{"compound": "P42/nmc ZrO₂ containing 12.5 cation% Y, 6.25 cation% Si and compensating vacancies on 3.12% of O sites", "system": "zero external stress, random alloy modelled by one Zr₂₆Y₄Si₂O₆₂ SQS", "method": "HSE06", "remark": "not checked against measurements; the tetragonal cell is distorted, and is tetragonal only on average", "computed E_gap (counting any defect levels) [eV]": 5.6}